LC-ωPBE-D3(BJ)/SMD//B3LYP-D4 predicts that Si-O bond breaking by the HF/H₃O⁺ pair in the water-solvated Si(CH₃)₂F-OSiH₃ cluster model of a low-dielectric-constant organosilicate (3 further explicit waters, etchant at 1 mol/L, its parts already together, direct path with no adduct) (remark: this method missed its lab check) has a ΔG of the reactant complex vs. separated reactants (25 °C) of 31.6 kJ/mol, a Gibbs energy at 25 °C of the activated complex (formation of Si–F, rupture of Si–O, 3 hydrogen transfers) taking the separated reactants as zero of 93.1 kJ/mol and a G(product complex) − G(separated reactants) at 25 °C of 27.1 kJ/mol.
ωB97M-V/SMD//B3LYP-D4 gives aqueous-phase Si–Br bond breaking by F⁻ attack on a Si(SiH₃)₃–Br cluster representing silicon after halogen etching (3 further explicit waters, etchant at 1 mol/L, associative path) (remark: this method missed its lab check) a ΔG of the reactant complex vs. separated reactants (25 °C) of 49.4 kJ/mol, a ΔG of the adduct intermediate with respect to the separate reactants at 25 °C of -39.2 kJ/mol and a G(product complex) − G(separated reactants) at 25 °C of -43.4 kJ/mol.
ωB97M-V/C-PCM//B3LYP-D4 predicts that F⁻-induced In–O bond scission in the In₂O₃ model cluster In(OH)₂(H₂O)-OIn(OH)₂(H₂O) in water (3 further explicit waters, etchant at 1 mol/L, a path on which the metal first binds the new group) (remark: this method missed its lab check; includes the metal's uptake of water; the metal may hold too few waters; forms with a further bridge, which can be much lower, were left out) has a ΔG of the reactant complex vs. separated reactants (25 °C) of -41.7 kJ/mol, an activation free energy from the separated reactants to the first transition state (In–F bond formation) at 25 °C of -18.2 kJ/mol, a ΔG(INT) relative to isolated reactants (bond unbroken, new metal-bound group other than H₂O, T = 25 °C) of -62.5 kJ/mol, a G_rel(TS2) at 25 °C (In–O bond rupture, isolated reactants = 0) of -35.0 kJ/mol and a G(product complex) − G(separated reactants) at 25 °C of -39.5 kJ/mol.
r²SCAN-D4/SMD//B3LYP-D4 gives the aqueous cleavage of the Si-O bond of SiF3-OB(OH)3⁻ (a cluster model of borosilicate glass) by water (3 further explicit waters, in pure water, associative path) (remark: this method missed its lab check) a ΔG of the reactant complex vs. separated reactants (25 °C) of 3.9 kJ/mol, an activation free energy from the separated reactants to the first transition state (Si–O bond formation) at 25 °C of 19.6 kJ/mol, a G(first intermediate, adduct) − G(separated reactants) at 25 °C of 11.8 kJ/mol, a free energy of intermediate 2 (an adduct) with respect to the isolated reactants at 25 °C of -9.8 kJ/mol, a ΔG‡ for H transfer via TS3 measured from the separated reactants at 25 °C of 5.9 kJ/mol and a ΔG(INT3, adduct) vs. separated reactants at 25 °C of -0.6 kJ/mol.